Simulation summary

Compound	Case	Theory	Remark	Result
amorphous SiO₂ surface with an OH density of 4.1 nm⁻²	reaction O-[C3H9Si]* + Ru(acac)3 → O-Ru(acac)2* + [C3H9Si]acac (Ru(acac)3 = tris(acetylacetonato)ruthenium) at a full inhibitor layer of (dimethylamino)trimethylsilane (bound by SiMe3(NMe2) + H* → SiC3H9* + C2H7N; 2.8 per nm²), 1.45 nm² supercell	HSE06-D3(BJ)//r2SCAN+rVV10	not checked against measurements; crowded by its periodic images; from a constrained structure, not a true saddle; one patch of a glass that a learned potential made; the slab has a lower form	E_a from the adsorbed state 4.51 eV
amorphous Si₃N₄ with 4.3×10¹⁴ cm⁻² NH₂ and 4.3×10¹⁴ cm⁻² NH	reaction C2H3O2* + H2 → AcOH + H* at a full inhibitor layer of acetic acid (bound by AcOH + NH2* → C2H3O2* + NH3; 4.3 per nm²), 1.16 nm² supercell	HSE06-D3(BJ)//r2SCAN+rVV10	r2SCAN+rVV10 missed its lab check on layers' densities and losses; its edge-sharing tetrahedra may be unusually reactive; one patch of a glass that a learned potential made; the slab has a lower form	E_a from the adsorbed state 2.01 eV; apparent activation energy relative to the separated reactants 1.91 eV; reaction energy to the adsorbed products, relative to the separated reactants 0.23 eV; reaction energy to the fully separated products, referenced to the separated reactants 0.94 eV; reaction energy for desorption of the gaseous product 0.71 eV
pristine Al(111) surface	reaction Hf(NMe2)4 → Hf(NMe2)3* + NMe2* (dissociative adsorption), 1.10 nm² surface cell	RPBE//r2SCAN+rVV10	r2SCAN+rVV10 missed its lab check on barriers; a higher saddle may lie on the way; a lower path may exist; crowded by its periodic images; the saddle covers only part of the step; the saddle may be that of another motion	activation barrier from the adsorbed state 0.58 eV; TS energy vs. separated reactants 1.14 eV; barrier for the reverse reaction 0.04 eV; effective energy barrier (largest climb from any state to any later state on the path) 1.14 eV
Si(100)-(2×1), with one OH and one H on each dimer, and every OH on the same side of the row	reaction O-H* + SiMe3(NMe2) → O-SiMe3* + HNMe2 (first ligand exchange), 1.18 nm² cell	r2SCAN+rVV10	this method missed its lab check on barriers	activation barrier from the adsorbed state 0.54 eV; TS energy vs. separated reactants -0.28 eV; energy barrier of the reverse surface reaction, from adsorbed products 0.99 eV; overall kinetic barrier for reaction and desorption (largest cumulative climb between any state and a later one) 0.54 eV
(100) LiF	ligand transfer F* + Al(CH3)3 → CH3* + AlF(CH3)2, which hands CH3 to a top Li atom (originally bonded to 5 F), 1.18 nm² surface cell	ωB97M-V//r2SCAN+rVV10	r2SCAN+rVV10 missed its lab check on barriers; a lower path may exist; no saddle was found; the ligand ends on another atom	intrinsic activation energy (relative to the adsorbed reactant) 2.60 eV
H-terminated Si(001)-(2×1) except at the reaction site	reaction SiHCl(g) → SiHCl* (addition to dangling bonds; the Si atom bridges the two sites) at the two atoms of one dimer (bare Ge and bare Ge), 2.36 nm² surface cell	rev-vdW-DF2//r2SCAN+rVV10	r2SCAN+rVV10 missed its lab check on barriers; a barrierless path may exist	activation barrier from the adsorbed state 0.13 eV; TS energy vs. separated reactants -1.56 eV
clean (10-10)-oriented AlN surface	reaction H2O(g) → OH* + H* (dissociative adsorption; OH goes to the Al atom and H to the N atom) at two top atoms that surface each other across a trough (bare Al and bare N), 1.23 nm² surface cell	r2SCAN+rVV10	this method missed its lab check on barriers; no saddle was found	E_a (relative to the path's starting point) 0.00 eV
clean Ge₀.₈₇₅Sn₀.₁₂₅(001)-(2×1) surface, pseudomorphically strained to Ge (−1.9% strain)	reaction GeH4(g) → GeH3* + H* (dissociative adsorption) at the two atoms of one dimer (bare Ge and bare Ge), 2.56 nm² surface cell	rev-vdW-DF2//r2SCAN+rVV10	r2SCAN+rVV10 missed its lab check on barriers; one random arrangement of the alloy	activation barrier from the adsorbed state 0.69 eV; TS energy vs. separated reactants 0.39 eV; barrier for the reverse reaction 1.66 eV; effective energy barrier (largest climb from any state to any later state on the path) 0.69 eV
amorphous HfO₂ surface with an OH density of 6.7 nm⁻²	reaction O-H* + Hf(NEtMe)4 → O-Hf(NEtMe)3* + HNEtMe (Hf(NEtMe)4 = tetrakis(ethylmethylamido)hafnium) at a full inhibitor layer of trimethoxy(propyl)silane (bound by Si(nPr)(OMe)3 + H* → SiC5H13O2* + CH4O; 2.5 per nm²), less one molecule per cell,, 1.19 nm² supercell	optB88-vdW//r2SCAN+rVV10	not checked against measurements; crowded by its periodic images; one patch of a glass that a learned potential made	E_a from the adsorbed state 1.31 eV
amorphous WO3 with 4.1 OH per nm² (a model of tungsten's native oxide)	reaction MoO2(acac)2 → MoO2(acac)* + acac* (MoO2(acac)2 = bis(acetylacetonato)dioxomolybdenum), 1.46 nm² cell	optB88-vdW//r2SCAN+rVV10	r2SCAN+rVV10 missed its lab check on barriers; from a constrained structure, not a true saddle; one patch of a glass that a learned potential made	E_a from the adsorbed state 1.69 eV; apparent activation energy relative to the separated reactants 0.01 eV
clean (100)-oriented TiN surface	reaction HfI4 → HfI3* + I*, 1.16 nm² supercell	optB88-vdW//r2SCAN+rVV10	r2SCAN+rVV10 missed its lab check on barriers	E_a from the adsorbed state 0.99 eV; apparent activation energy relative to the separated reactants -2.61 eV
bare C54-TiSi2(001)	etch step SF6(g) → 3 F (each on 1 Ti) + SF3 (on 1 Si) (SF6 breaking its S-F bond), 1.57 nm² surface cell	r2SCAN+rVV10	not checked against measurements; no saddle was found; the surface is metastable, as it has a lower form	activation barrier from the start of the path 0.00 eV
clean anatase TiO₂(101) surface	etch step *Ti + *OH + HBr(g) → *Ti-Br + H2O(g) (HBr turning OH into H2O; once the site has reacted with 1 HBr), 1.16 nm² surface cell	rev-vdW-DF2//r2SCAN+rVV10	not checked against measurements; the barrier may be largely the molecule's release from another site	energy barrier from the adsorbed reactants to the transition state 0.56 eV; E_TS (relative to separated reactants) -0.12 eV; backward activation energy E_a,b (adsorbed products as reference) 0.50 eV; overall barrier height (greatest energy of any state above any preceding one, desorption steps included) 0.72 eV
pristine Mo(110)	reaction C4H11OSi* + H2 → SiMe3(OMe) + H* at a full inhibitor layer of methoxytrimethylsilane (bound by SiMe3(OMe) → SiC4H11O* + ½ H2; 2.6 per nm²), 1.54 nm² supercell	RPBE//r2SCAN+rVV10	r2SCAN+rVV10 missed its lab check on layers' densities and losses; a barrierless path may exist; a higher saddle may lie on the way; a lower path may exist; the adsorbed molecule has a nearly broken bond; the saddle covers only part of the step	E_a from the adsorbed state 0.55 eV
H-covered Si(001)-2×1, strained by +1.5% in its plane	reaction C (second layer) + Si (top layer) → C (top layer) + Si (second layer) (direct exchange between the top two layers; the two bonded atoms swap places directly, with no adatom or vacancy to help), 2.44 nm² cell	rev-vdW-DF2//r2SCAN+rVV10	not checked against measurements	ΔE‡ 2.95 eV; barrier for the reverse reaction 3.44 eV
non-crystalline RuO₂ skin on Ru(0001) carrying 3.8 OH groups per nm² (native oxide of ruthenium, modelled)	reaction WF6 → WF5* + F* (with further changes of bonds), 1.57 nm² supercell	r2SCAN+rVV10	this method missed its lab check on barriers; includes a rearrangement of the surface; one patch of a glass that a learned potential made	E_a from the adsorbed state 0.72 eV
pristine Ru(0001)	reaction SiMe2(NMe2)2 → C6H17N2Si* + H* (by C-H scission; SiMe2(NMe2)2 = bis(dimethylamino)dimethylsilane), 1.01 nm² supercell	RPBE//r2SCAN+rVV10	r2SCAN+rVV10 missed its lab check on barriers	E_a from the adsorbed state 0.47 eV; apparent activation energy relative to the separated reactants 1.33 eV
bare Cu(111)	reaction SiMe2(C2H4CF3)(NMe2) → SiMe2(C2H4CF3)* + NMe2* (SiMe2(C2H4CF3)(NMe2) = (dimethylamino)dimethyl(3,3,3-trifluoropropyl)silane), 0.88 nm² cell	RPBE//r2SCAN+rVV10	r2SCAN+rVV10 missed its lab check on barriers; crowded by its periodic images	E_a from the adsorbed state 2.17 eV; apparent activation energy relative to the separated reactants 3.18 eV
hydroxylated monoclinic ZrO2(-111), with 4.5 bridging OH per nm²	reaction C6H11* + H2 → C6H12 + H* at a full inhibitor layer of 3-hexyne (bound by hexyne + H* → C6H11*; 3.0 per nm²), 1.33 nm² cell	r2SCAN+rVV10	this method missed its lab check on layers' densities and losses; the adsorbed and transition states count from slightly different forms of the surface; the reference surface relaxed to a lower form	E_a from the adsorbed state 2.75 eV
pristine (110) facet of rutile-phase SnO₂	etch step CHF3(g) → CF2 (near the surface, with no covalent bond to it) + F (on 1 Sn) + H (on 1 O) (CHF3 breaking its C-F bond), 1.29 nm² surface cell	HSE06-D3(BJ)//r2SCAN+rVV10	not checked against measurements; sensitive to the slab's thickness	energy barrier from the adsorbed reactants to the transition state 0.76 eV; E_TS (relative to separated reactants) 0.15 eV; overall reaction barrier, taken as the greatest climb from any state to one after it 0.76 eV
amorphous InGaZnO4 with 6.9 OH per nm²	reaction O-H* + HfCl4 → O-HfCl3* + HCl (first ligand exchange), 1.16 nm² cell	rev-vdW-DF2//r2SCAN+rVV10	r2SCAN+rVV10 missed its lab check on barriers; a more strongly bound state lies off this path; one patch of a glass that a learned potential made	activation barrier from the adsorbed state 1.00 eV; overall kinetic barrier for reaction and desorption (largest cumulative climb between any state and a later one) 1.16 eV
wurtzite CoO(0001) with 5.7 bridging OH per nm² (a model of native cobalt oxide)	reaction MoCl5 → MoCl4* + Cl* at a full inhibitor layer of acetylacetone (enol) (bound by Hacac + OH* → C5H7O2* + H2O; 2.8 per nm²), less one molecule per cell,, 1.40 nm² supercell	HSE06-D3(BJ)//r2SCAN+rVV10	not checked against measurements; its electronic state is in doubt	E_a from the adsorbed state 1.23 eV
Ge(110) with H termination away from the reaction site	reaction Si2H5* → SiH* + SiH4(g) (elimination from an adsorbed fragment; the group's SiH3 leaves with one of its own H atoms) at two bonded surface atoms (Ge-Si2H5 and Ge-H), 1.36 nm² surface cell	HSE06-D3(BJ)//r2SCAN+rVV10	not checked against measurements	ΔE‡ 1.73 eV; energy barrier of the reverse surface reaction, from adsorbed products -0.03 eV; overall kinetic barrier for reaction and desorption (largest cumulative climb between any state and a later one) 2.08 eV
native oxide of molybdenum, modeled as amorphous MoO₃ with 4.1 OH per nm²	reaction O-H* + HfCl4 → O-HfCl3* + HCl, 1.46 nm² supercell	rev-vdW-DF2//r2SCAN+rVV10	r2SCAN+rVV10 missed its lab check on barriers; one patch of a glass that a learned potential made	E_a from the adsorbed state 0.36 eV; apparent activation energy relative to the separated reactants -0.49 eV
pristine W(110)	reaction Mo(PhEt)2 → C16H19Mo* + H* (by C-H scission; Mo(PhEt)2 = bis(ethylbenzene)molybdenum) at a full inhibitor layer of pyridine (bound by pyridine → C5H4N* + ½ H2; 4.7 per nm²), 1.48 nm² supercell	r2SCAN+rVV10	not checked against measurements; the inhibitors move aside, over an unknown barrier	E_a from the adsorbed state 2.10 eV
H-covered Si₀.₇₅Ge₀.₂₅(001)-(2×1) under −1.0% epitaxial strain, commensurate with Si	reaction Si3H8(g) + H* → SiH3* + Si2H6(g) (exchange with a surface group; the molecule's Si atom gives one of its own H atoms to the leaving group, and takes the surface's) at a surface Si atom, 2.36 nm² surface cell	ωB97M-V//r2SCAN+rVV10	not checked against measurements; one random arrangement of the alloy	activation barrier from the adsorbed state 2.06 eV; TS energy vs. separated reactants 1.45 eV; energy barrier of the reverse surface reaction, from adsorbed products 2.06 eV; overall kinetic barrier for reaction and desorption (largest cumulative climb between any state and a later one) 2.06 eV
amorphous Al₂O₃ surface with an OH density of 7.2 nm⁻²	reaction O-H* + SiH4 → O-SiH3* + H2, 1.11 nm² supercell	HSE06-D3(BJ)//r2SCAN+rVV10	r2SCAN+rVV10 missed its lab check on barriers; a higher saddle may lie on the way; an unconfirmed saddle; includes a surface proton's move; one patch of a glass that a learned potential made; other bonds change too; the slab has a lower form	E_a from the adsorbed state 0.91 eV
clean Si(001)-2×1, with one P atom in the nearest like top site that isn't bonded to the site	reaction SiH2Cl2(g) → SiHCl2* + H* (dissociative adsorption) at the two atoms of one dimer (bare Si and bare Si), 2.36 nm² cell	rev-vdW-DF2//r2SCAN+rVV10	r2SCAN+rVV10 missed its lab check on barriers	activation barrier from the adsorbed state 0.34 eV; TS energy vs. separated reactants -0.13 eV; barrier for the reverse reaction 2.09 eV; effective energy barrier (largest climb from any state to any later state on the path) 0.34 eV